Calculated properties

Calculations on carborundum (SiC) (space group P6₃mc, no. 186) (4H polytype, [21̄1̄0] uniaxial compression, all other stress components zero) with RPBE (remark: past the first instability in r2SCAN) yield a true compressive stress at 21% compression of 122.3 GPa and a true compressive stress at 22% compression of 115.7 GPa.

With r2SCAN+rVV10, we obtain for a single Mo adatom on 1 ML pseudomorphic Au/Ru(0001) (remark: the added element's arrangement is assumed) an adatom–Au bond length (shortest) at the lowest-barrier diffusion transition state of 2.75 angstrom, a saddle-point height over the outermost atom of the clean surface, lowest-energy hopping path of 2.29 angstrom, an atoms-in-molecules (AIM) charge at the saddle point of the minimum-barrier hop of 0.61 e and a magnitude of the adatom's Hirshfeld spin moment at the transition state of the lowest-barrier hop of 4.46 μ_B.

With r2SCAN-D4//ωB97X-D3(BJ), we obtain for the gas-phase dissociative electron attachment e⁻ + InH(OMe)2 → In(OMe)2⁻ + H (remark: not checked against measurements) a thermodynamic threshold energy at 0 K of 0.26 eV.

With r2SCAN with semicore states, we obtain for an O atom (bonded to 1 In, 1 Ga and 2 Zn at 1.87 to 2.38 Å) in low-density non-crystalline InGaZnO₄ (mass density 5.24 g/cm³) (defect-free, melt-quenched sample 8) (remark: such values missed their lab check; a learned potential made the glass) a ¹⁷O quadrupolar coupling constant C_Q of -3.19 MHz.